## Pt3SSe3Te2 [P3m1], +1% biaxial strain in the (0001) plane
PBE+D3(BJ) results
unit cell dimension a: 3.882 Å
lattice parameter c: 14.42 Å
ρ: 9.789 g/cc
avg. NN distance r_NN: 2.567 Å
shortest bond length from Te to its first coordination sphere: 2.627 Å
maximum first-shell Te–neighbour separation r_max: 2.638 Å

## intermetallic Pd3Au2CuSn6 [P-3m1]
DFT-PBE results
unit cell dimension a: 4.191 Å
lattice parameter c: 16.86 Å
ρ: 9.636 g/cc
avg. NN distance r_NN: 2.756 Å

## Mg2SnSiN4 [I-4]
DFT-PBE results
unit cell dimension a: 4.738 Å
lattice parameter c: 8.889 Å
ρ: 4.184 g/cc
avg. NN distance r_NN: 1.897 Å
shortest bond length from Si to its first coordination sphere: 1.775 Å
maximum first-shell Si–neighbour separation r_max: 1.775 Å

## HfNbO4 [I41/amd]
DFT-PBE results
unit cell dimension a: 5.030 Å
lattice parameter c: 10.11 Å
ρ: 8.712 g/cc
avg. NN distance r_NN: 2.176 Å
shortest bond length from Hf to its first coordination sphere: 2.189 Å
maximum first-shell Hf–neighbour separation r_max: 2.189 Å